Sn4Pb2Te3Se3 (space group C2/m, #12); MS-PBEl (remark: doubtful: it includes the strain energy of another functional's geometry); energy of mixing ΔE_mix (reference states: PbSn2Te3 and PbSn2Se3, both in space group Immm): 14.85 meV/atom